At the PBEsol level, the (100) Sn$_2$Pb$_3$SeTe$_4$ surface [Imm2] (slab thickness = 4.5 Å) shows an EA of 3.66 eV. According to r²SCAN, the (11$\bar{2}$0) BiSnTi$_4$N$_2$ surface [P$\bar{6}$m2] (slab thickness = 6.4 Å) has a density of states within about 0.2 eV of the Fermi energy of 0.603 states/eV per atom. According to PET-OMat-S (machine-learned potential), tetragonal Ru2PtCoAl4 [P4/mmm, no. 123] has an atomic volume of 13.4 Å3/atom. According to PBEsol, a neutral Hf vacancy in HfZr3NbN5 [I4mm] (50-atom cell) (remark: doubtful: the cells may differ in a second way, such as a distortion that only some of them made, so their differences needn't come from the stated change) has a density of states within about 0.4 eV of the Fermi energy of 0.337 states/eV per atom. According to HSE06, the (001) Sc$_2$YTe$_4$ surface [C2/m] (slab thickness = 12.8 Å) has a calculated bandgap energy of 0.00 eV. According to MS-B86bl, a nanosheet of ordered SnS$_{0.5}$Se$_{1.5}$ [R$\bar{3}$m] (1-layer) has an E$_{vac}$ − E$_{VBM}$ of 6.12 eV. According to r2SCAN+D3(BJ), Au substituting for Ta (14-fold site) in Ta2Se [P4/nmm] (1 in 16) has a ΔE$_{sub}$ of 1.28 eV. According to PET-OMat-S (machine-learned potential), a substitutional Cu dopant (CuCr) (12-fold site) in delta-chromium (sublattice concentration 1/32) has a ΔE$_{sub}$ of 0.94 eV. According to HSE06, the (11$\bar{2}$0) AuNiPd$_2$ surface [R$\bar{3}$m] (slab thickness = 6.9 Å) (remark: doubtful: the cells may be in different spin or electronic states, so their differences needn't come from the stated change) has an E$_{vac}$ − E$_F$ of 4.61 eV. According to HSE06, the (100) Sn$_7$Au$_2$Ni$_4$ surface [C2/m] (slab thickness = 19.7 Å) has a density of states within about 0.2 eV of the Fermi energy of 0.346 states/eV per atom. According to PBEsol, the (11$\bar{2}$0) RhCoF$_6$ surface [R$\bar{3}$] (slab thickness = 12.4 Å) has an E$_{vac}$ − E$_F$ of 7.42 eV. According to PBEsol, a Rh substitutional on Co (RhCo) (site 2 of 3) in RuCo$_3$La$_2$Ge$_4$ [C222] (sublattice concentration 1/9) has a density of states within about 0.4 eV of the Fermi energy of 0.666 states/eV per atom, a spin polarization ratio near the Fermi energy of 9.02 % and a maximum atom-resolved spin moment of 0.557 μ_B.